We ran MACE-MPA-0 (machine-learned potential) on Gd3TiO in P-4m2, no. 115 and found that its formation energy from the elements is -1.06 eV per atom.